We ran r2SCAN+rVV10 on BiGaO5C (Pnma) and found that its mass per unit volume is 5.92 g/cm³, its decomposition energy ΔE_d (compound minus competing phases) is 119 meV atom⁻¹ and its E_coh per atom is 5.01 eV/atom.

We ran r2SCAN on scandium rhodium oxide (Sc2RhO5) (Cc) and found that its mass per unit volume is 4.97 g/cm³, its decomposition energy ΔE_d (compound minus competing phases) is 77 meV atom⁻¹, its E_coh per atom is 6.16 eV/atom and its DOS at E_F is 0.18 per eV per atom.

When cobalt tin tungsten oxide (CoSnWO6) (Pbcn) is calculated with r2SCAN+U+rVV10, the mass per unit volume is 7.65 g/cm³ and the decomposition energy ΔE_d (compound minus competing phases) is 30 meV atom⁻¹.

When indium silicide (InSi6) (R3) is calculated with r2SCAN, the mass per unit volume is 2.93 g/cm³, the decomposition energy ΔE_d (compound minus competing phases) is 166 meV atom⁻¹, the E_coh per atom is 4.18 eV/atom and the DOS at E_F is 0.19 per eV per atom.

We ran r2SCAN+U on silver nickel niobium oxide (Ag3NiNbO5) (P-1) and found that its mass per unit volume is 6.76 g/cm³ and its decomposition energy ΔE_d (compound minus competing phases) is 11 meV atom⁻¹.

We ran r2SCAN+rVV10 on Cu2SeO6 (P-1) and found that its mass per unit volume is 4.47 g/cm³ and its E_coh per atom is 3.74 eV/atom.

We ran r2SCAN+rVV10 on barium chloride (BaCl2) (I41/amd) and found that its mass per unit volume is 2.60 g/cm³, its decomposition energy ΔE_d (compound minus competing phases) is 188 meV atom⁻¹ and its E_coh per atom is 4.46 eV/atom. When BaCl2 (Pnma) is measured, the cohesive energy is 1282 kJ/mol, or 4.429 eV per atom (298 K, standard enthalpy of atomisation). When BaCl2 (α, Pnma) is measured, the density is 3.856 g/cm³.

When yttrium nitride (Y3N) (P-3m1) is calculated with r2SCAN, the mass per unit volume is 4.93 g/cm³, the decomposition energy ΔE_d (compound minus competing phases) is 21 meV atom⁻¹, the E_coh per atom is 5.25 eV/atom and the DOS at E_F is 0.44 per eV per atom.

We ran r2SCAN+U on ilmenite-type cobalt titanate and found that its mass per unit volume is 4.97 g/cm³ and its decomposition energy ΔE_d (compound minus competing phases) is -1 meV atom⁻¹. Measurements on it find a density of 4.986 g/cm³ (X-ray).

We ran r2SCAN on IrN3O6 (R-3) and found that its mass per unit volume is 4.80 g/cm³, its decomposition energy ΔE_d (compound minus competing phases) is 74 meV atom⁻¹ and its E_coh per atom is 4.15 eV/atom.

We ran r2SCAN on cobalt nickel germanide (Co6NiGe) (Fm-3m) and found that its mass per unit volume is 9.06 g/cm³, its decomposition energy ΔE_d (compound minus competing phases) is 117 meV atom⁻¹, its E_coh per atom is 4.56 eV/atom and its DOS at E_F is 1.05 per eV per atom.

When lanthanum niobium oxide (LaNbO) (P-1) is calculated with r2SCAN, the mass per unit volume is 7.78 g/cm³, the decomposition energy ΔE_d (compound minus competing phases) is 77 meV atom⁻¹, the E_coh per atom is 6.37 eV/atom and the DOS at E_F is 0.68 per eV per atom.

We ran r2SCAN+rVV10 on molybdenum arsenide (Mo3As5) (C2/m) and found that its mass per unit volume is 7.76 g/cm³, its decomposition energy ΔE_d (compound minus competing phases) is 86 meV atom⁻¹, its E_coh per atom is 4.39 eV/atom and its DOS at E_F is 0.41 per eV per atom.

We ran r2SCAN+rVV10 on lanthanum yttrium sulfide (La2YS5) (P21/m) (ISPIN = 1) and found that its mass per unit volume is 4.60 g/cm³ and its E_coh per atom is 5.84 eV/atom.

When the Y-Zn compound YZn11 (Pm-3m) is calculated with r2SCAN, the mass per unit volume is 7.19 g/cm³, the decomposition energy ΔE_d (compound minus competing phases) is -3 meV atom⁻¹, the E_coh per atom is 1.92 eV/atom and the DOS at E_F is 0.22 per eV per atom.

We ran r2SCAN on BaZrO3 (I4/mcm) and found that its mass per unit volume is 6.18 g/cm³, its decomposition energy ΔE_d (compound minus competing phases) is -52 meV atom⁻¹ and its E_coh per atom is 6.85 eV/atom. Experimentally, BaZrO3 (cubic, Pm-3m) has a density of 6.26 g/cm³ (theoretical density).